Formula; Space group; System; measured; Functional; Remark; Result
tetragonal stannic oxide (SnO₂); P4₂/nmc; -; SnO2 (phase not stated): band gap 3.6 eV (bulk, approximate); HSE03; -; theoretical Eg 2.33 eV
hexagonal AlBN₂; P-6m2; under an applied pressure of 2 GPa; -; PBE+D3(BJ); -; ⟨ε∞⟩ 4.865
trigonal SnVS₄; P3m1; -2.25% biaxial strain parallel to (0001); -; DFT (PBEsol); -; largest atomic spin magnetic moment 1.017 μB
tetragonal NbHfMg₂O₆; P4/mmm; -; -; SevenNet-0 (machine-learned potential); -; volume 13.3 Å³ per atom
orthorhombic VAuF₄; Pmmn; -; -; PBE+U; -; total magnetic moment per atom 0.00 μB/atom
orthorhombic GaIn₂B₂Sb₅; Imm2; -; -; DFT (PBE); -; volume 26.9 Å³ per atom
orthorhombic MoTa₂HfC₄; Pmm2; -; -; PET-OMAD-S (machine-learned potential); -; volume 11.0 Å³ per atom
Hf₄Se₄TeS₃; -; nanosheet; -; DFT (r2SCAN); doubtful; valence band maximum below the vacuum level 5.72 eV
rhombohedral PtNa₂O₆; R-3; under an applied pressure of 3 GPa; -; GLLB-SC; -; theoretical Eg 2.20 eV
WFe; Cmmm; -3.6% biaxial strain in the (001) plane; -; MACE-MPA-0 (machine-learned potential); -; "E(ε) − E(0) 55.92 meV/atom; half-trace of the in-plane stress tensor (compression negative) -19.37 GPa"
trigonal Pt₃TeSe₅; P3m1; +2.4% biaxial strain in (0001), no Poisson relaxation; -; r2SCAN+D3(BJ); -; "density of states N(E) averaged over approximately EF ± 0.2 eV 0.299 states/eV per atom; E(ε) − E(0) 17.35 meV/atom; half-trace of the in-plane stress tensor (compression negative) 5.142 GPa"
cubic Al₂NiLi; Fm-3m; under an applied pressure of 2 GPa; -; DFT (PBE); -; "unit cell dimension a 5.851 Å; crystallographic density Dx 3.966 g/cm³; average nearest-neighbor distance 2.534 Å; min. Ni–1NN distance 2.534 Å; largest Ni–ligand distance in the first coordination shell 2.534 Å; relative volume change -1.842 %"